DFT results

formula & theory & remark & activation energy from the adsorbed reactant [eV] \\
\hline
the reaction NHN* → N2* + H* on Mo(321) & r2SCAN+rVV10//rev-vdW-DF2 & the same calculation in rev-vdW-DF2 missed its lab check & 0.62 \\